## beta-MgCl2 (P-3m1), sheet, 2 layers
rev-vdW-DF2 results
electron band mass: 0.38 m₀

## K4MgNi3F12 (Im-3m)
PBEsol results
remark: not the ground state
electron band mass: 1.51 m₀

## Sc2InGaAl4O12 (P1)
revPBE results
electron band mass: 0.39 m₀

## WMoSe4 (Cc), atomically thin sheet, 2 layers
PBE+D3(BJ) results
remark: doubtful
electron band mass: 0.64 m₀

## Hf2ZrS6 (C2/m)
GLLB-SC results
remark: doubtful
electron band mass: 0.66 m₀

## SnSSe (Cm), atomically thin sheet, 2 layers
PBE+D3(BJ) results
remark: doubtful
electron band mass: 0.34 m₀

## Sc4AlInN6 (C2/m)
PBE results
electron band mass: 0.47 m₀

## ScGaAl2SiO8 (Cm)
PBE results
electron band mass: 0.43 m₀